Calculated properties

Sc7Si2Te2 (Imm2), Al substituting for Si, 1 in 6 / DFT (PBEsol) / average DOS within approximately ±0.4 eV of the Fermi level: 1.027 states/eV per atom
tetragonal Ca2Cu4Si3P (P4mm), neutral Cu on the Si site (site 3 of 3), 40-atom supercell / HSE06 hybrid DFT / average DOS within approximately ±0.4 eV of the Fermi level: 0.213 states/eV per atom
tetragonal RuZn4 (I4/m), Al dopant on a Zn site, substituted fraction x = 1/20 / HSE06 hybrid DFT / average DOS within approximately ±0.4 eV of the Fermi level: 0.227 states/eV per atom
β-diniobium carbide, B dopant on a C site (site 2 of 2), substituted fraction x = 1/9 / r2SCAN meta-GGA / average DOS within approximately ±0.4 eV of the Fermi level: 0.491 states/eV per atom
gold (Au), Mg at a substitutional site, substituted fraction x = 1/27 / r2SCAN+SOC / average DOS within approximately ±0.4 eV of the Fermi level: 0.310 states/eV per atom
orthorhombic Ta2RuCo5 (Cmmm), Nb dopant on a Ta site, substituted fraction x = 1/8 / HSE06 hybrid DFT / average DOS within approximately ±0.4 eV of the Fermi level: 0.329 states/eV per atom
Hf3Co2Ga4 (P3), neutral Co vacancy (next to 3 Ga and 6 Hf), 27-atom cell / BEEF-vdW / average DOS within approximately ±0.4 eV of the Fermi level: 0.508 states/eV per atom
tetragonal ScTa2Al4 (I4/mmm), Ti dopant on a Ta site, substituted fraction x = 1/8 / r2SCAN-L / average DOS within approximately ±0.4 eV of the Fermi level: 0.512 states/eV per atom
Y2Ir3Ga (P63/mmc) / r2SCAN meta-GGA / average DOS within approximately ±0.4 eV of the Fermi level: 0.579 states/eV per atom
trigonal Hf4ZrSe5Te5 (P3m1), neutral Se vacancy (site 3 of 5), 45-atom supercell / SCAN+rVV10 / average DOS within approximately ±0.4 eV of the Fermi level: 0.309 states/eV per atom
monoclinic Zr7TaC4N4 (Pm), neutral O interstitial defect, 32-atom supercell / DFT (PBEsol) / average DOS within approximately ±0.4 eV of the Fermi level: 0.291 states/eV per atom
CuMo7N8 (P3m1), close pair / DFT (PBEsol) / average DOS within approximately ±0.4 eV of the Fermi level: 0.393 states/eV per atom / pair interaction energy (negative = attractive): -0.293 eV
YRu2Ga2B (P4/mmm), neutral Ga vacancy, 24-atom cell / r2SCAN meta-GGA / average DOS within approximately ±0.4 eV of the Fermi level: 0.410 states/eV per atom
hexagonal La10In3Sb3 (P-62m), neutral In self-interstitial, 32-atom supercell / DFT (PBEsol) / average DOS within approximately ±0.4 eV of the Fermi level: 1.062 states/eV per atom
Heusler ScPd2Sn, W dopant on a Sc site, substituted fraction x = 1/8 / DFT (PBEsol) / average DOS within approximately ±0.4 eV of the Fermi level: 0.465 states/eV per atom
HfTiMo2N2 (Pm), neutral Mo-on-Ti antisite, 24-atom cell / HISS (remark: doubtful: the average over energy may be far from the value at the Fermi level itself, and can even change the other way) / average DOS within approximately ±0.4 eV of the Fermi level: 0.338 states/eV per atom
monoclinic Ga6NAs4Sb (Cm) / DFT-LDA / average DOS within approximately ±0.4 eV of the Fermi level: 0.111 states/eV per atom
rhombohedral BiNiF6 (R-3), Cd dopant on a Ni site, substituted fraction x = 1/4 / MS0 / average DOS within approximately ±0.4 eV of the Fermi level: 0.117 states/eV per atom
rhombohedral platinum monoboride (PtB) (R-3m), Ga dopant on a B site, substituted fraction x = 1/14 / optB88-vdW / average DOS within approximately ±0.4 eV of the Fermi level: 0.293 states/eV per atom
orthorhombic lanthanum cuprate (La2CuO4) (Cmce) / HSE06 hybrid DFT / average DOS within approximately ±0.4 eV of the Fermi level: 0.106 states/eV per atom
NiAs-type titanium monosulfide, Sn dopant on a Ti site, substituted fraction x = 1/18 / DFT-LDA / average DOS within approximately ±0.4 eV of the Fermi level: 0.694 states/eV per atom
tetragonal Y3PdZn2 (P4/mmm) / MS-PBEl / average DOS within approximately ±0.4 eV of the Fermi level: 0.658 states/eV per atom
trigonal Nb2CN (P3m1), neutral Nb vacancy (site 2 of 4), 32-atom supercell / DFT (PBEsol) / average DOS within approximately ±0.4 eV of the Fermi level: 0.314 states/eV per atom
monoclinic Ba6Al2Sb4SO17 (C2/m) / SG4 / average DOS within approximately ±0.4 eV of the Fermi level: 0.068 states/eV per atom